AlN(10-10) with all top-layer Al and N atoms singly terminated by OH and H, respectively, etch step *Al + *OH + HF(g) + HF(g) → *Al-F + HF(g) + H2O(g) (HF turning OH into H2O, with a second HF as the proton's relay), simulation cell of 0.93 nm²
functional: RPBE//r2SCAN+rVV10
remark: not checked against measurements; the surface is metastable, as it has a lower form
co-adsorption energy of both molecules before reaction (negative if bound): -0.74 eV
reaction energy (from the separated reactants to the separated products): -0.51 eV
reaction energy (from the separated reactants to the separated products, at the best site found): -0.51 eV
reaction energy (from the separated reactants to the adsorbed products, before desorption): -0.46 eV
desorption energy of both gaseous products: -0.05 eV

α-quartz SiO2(10-10) with 7.6 vicinal silanols per 100 Å², etch step (*O)2SiF2 + HF(g) + H2O(g) → (*O)SiF3 + *OH + H2O(g) (HF breaking the Si-O back bond, with H2O as the proton's relay; once the site has reacted with 1 HF), simulation cell of 1.31 nm²
functional: HSE06-D3(BJ)//r2SCAN+rVV10 with a CCSD(T) cluster correction
remark: not checked against measurements
co-adsorption energy of both molecules before reaction (negative if bound): -1.14 eV
reaction energy (from the separated reactants to the separated products): -0.23 eV
reaction energy (from the separated reactants to the adsorbed products, before desorption): -0.20 eV

NH2/NH-terminated β-Si3N4(0001) (6.0 NH2/nm², 6.0 NH/nm²), etch step (*N)2(*NH)SiBr + HF(g) + H2O(g) → (*N)2SiBrF···*NH2 + H2O(g) (HF adding across the Si-N back bond (to *NH), with H2O as the proton's relay), simulation cell of 1.50 nm²
functional: r2SCAN+rVV10
remark: not checked against measurements; a proton is already shared or passed in the adsorbed state
co-adsorption energy of both molecules before reaction (negative if bound): -1.48 eV

(111)-oriented germanium in which every top surface atom carries one H atom, etch step (*Ge)SiH3 + HF(g) + H2O(g) → *GeH + H2O(g) + SiH3F(g) (HF breaking the last Si-Ge back bond, with H2O as the proton's relay), simulation cell of 1.25 nm²
functional: HSE06-D3(BJ)//r2SCAN+rVV10
remark: not checked against measurements
co-adsorption energy of both molecules before reaction (negative if bound): -0.65 eV
reaction energy (from the separated reactants to the separated products): -0.59 eV
reaction energy (from the separated reactants to the adsorbed products, before desorption): -1.08 eV
desorption energy of both gaseous products: 0.49 eV

(100) surface of Si0.5Ge0.5 in the 2×1 reconstruction with one H at each end of every dimer, etch step (*Ge)2(*GeH)SiF + HF(g) + H2O(g) → (*Ge)(*GeH)SiF2 + *GeH + H2O(g) (HF breaking the Si-Ge back bond, with H2O as the proton's relay), attack on the 2.39 Å bond of the Si with pre-reaction bonds to F (1.61 Å) and Ge (2.38, 2.39, 2.45 Å), in a cell of 1.22 nm²
functional: HSE06-D3(BJ)//r2SCAN+rVV10
remark: not checked against measurements; one random arrangement of the alloy
co-adsorption energy of both molecules before reaction (negative if bound): -0.81 eV
reaction energy (from the separated reactants to the separated products): -0.63 eV
reaction energy (from the separated reactants to the adsorbed products, before desorption): -0.94 eV
desorption energy of the gaseous product: 0.31 eV

4H-SiC(0001):H (1 H per top Si), etch step (*C)Si(OH)3 + H2O(g) + H2O(g) → *CH + H2O(g) + Si(OH)4(g) (H2O breaking the last Si-C back bond, with a second H2O as the proton's relay; once the site has reacted with 2 H2O), simulation cell of 0.98 nm²
functional: r2SCAN+rVV10
remark: not checked against measurements; on the hexagonally stacked one of this polytype's two terraces
co-adsorption energy of both molecules before reaction (negative if bound): -1.17 eV